* SrCaPbSnO6 in Cm: DFT-PBE mean distance from Sr to its 5 nearest neighbours 2.563 Å, mean distance from Ca to its 5 nearest neighbours 2.418 Å
* Ba3SrBiSb in Imm2: DFT-PBEsol mean distance from Sr to its 5 nearest neighbours 3.574 Å